Computed values

Formula  Space group  System  Functional  Result
InNaO<sub>6</sub>Si<sub>2</sub> clinopyroxene  -  B<sub>Si</sub> center, substituted fraction x = 1/8  HSE12s  computed occupied-unoccupied gap 3.465 eV; total spin moment m<sub>s</sub> of the cell 1 μB; maximum atom-resolved spin moment 0.697 μB
Sc2Ni  Fd-3m  Fe substituting for Ni, 1 in 8  LDA  computed occupied-unoccupied gap 0.000 eV